Computed values

## rhombohedral thallium chromium sulfide TlCrS2 (R3m, #160)
r2SCAN shifted to the HSE06 gap results
calculated onset above band gap: 1.62 eV
onset of direct absorption at 10 per μm: 2.27 eV
direct absorption at 589 nm: 3.0 per μm
efficiency of an ideal solar cell 0.5 μm thick by direct absorption: 1.5 %

## orthorhombic calcium gold arsenide Ca2Au3As (Fmmm, #69)
r2SCAN meta-GGA results
electrons per atom (filled shells, Au 5d): 9.8
band centre from the Fermi level (filled shells, Au 5d): -4.73 eV
electrons per atom (filled shells, As 4s): 1.8
band centre from the Fermi level (filled shells, As 4s): -11.11 eV
electrons per atom (filled shells, As 4p): 4.4
band centre from the Fermi level (filled shells, As 4p): -3.14 eV

## monoclinic Au2Cs4HBr (P2/m, #10)
r2SCAN+rVV10 shifted to the HSE06 gap results
refractive index at long wavelengths: 1.89
electronic permittivity: 3.56
refractive index at 589 nm: 1.99
birefringence at long wavelengths: 0.006
birefringence at 589 nm: 0.016
Abbe number: 9.8

## monoclinic Ta4CS5 (C2/m, #12)
r2SCAN meta-GGA results
elastic constant (C46): -9.9 GPa

## triclinic Zn2MnAs2O8 (P-1, #2)
r2SCAN+U results
quadrupole coupling size (Mn): 106 MHz
highest NQR line (Mn): 31.0 MHz
field gradient Vzz (As): -3.85 ×10²¹ V/m²
field gradient's asymmetry (As): 0.55
quadrupole coupling size (As): 28.9 MHz
highest NQR line (As): 15.2 MHz

## monoclinic C14H10Cu2N6O (Pc, #7)
r2SCAN+rVV10 results
mean Bader basin volume (Cu): 13.2 Å³
mean Bader basin volume (C): 11.0 Å³
mean Bader basin volume (O): 16.0 Å³
mean Bader basin volume (N): 16.1 Å³
mean Bader basin volume (H): 6.2 Å³

## Ti4NiRu3 (Pmmm), 99Ru Mössbauer spectrum
r2SCAN meta-GGA results
mean isomer shift against Ru metal: 0.08 mm/s

## tetragonal lanthanum platinum gallium silicide LaPt2GaSi (P4/nmm, #129)
r2SCAN meta-GGA results
absorption of a small sphere in water (400 to 700 nm): 23 μm²/μm³
absorption of a small sphere in water (700 to 1350 nm): 6.7 μm²/μm³